DFT results

compound, space group, case, method, DOS near E_F (about ±0.4 eV) [states/eV per atom]
Al7Ti3, "P-1, #2", "neutral antisite Al on the Ti sublattice (Al_{Ti}) (next to 10 Al and 2 Ti), 30-atom host supercell", OFR2, 0.464
ordered Hf0.375Zr0.375Ti0.25N, "Cm, #8", "neutral Ti vacancy (V_{Ti}) (site 2 of 2), 48-atom host supercell", v2-sregTM, 0.322